DFT results

Compound	Space group	Method	Formation energy relative to the convex hull [meV per atom]	Crystal binding energy relative to isolated atoms [eV/atom]	ρ [g/cm^3]	SOC-corrected formation energy [eV/atom]	experimental value
monoclinic Sb2S3	C2/m	r²SCAN+rVV10	41	3.24	4.41	-0.269	Sb2S3 (Pnma): cohesive energy = 3.12 eV per atom (heats of formation), density = 4.6 g/cm³ (293 K); Sb2S3 (amorphous): formation enthalpy = -147 kJ/mol (298 K)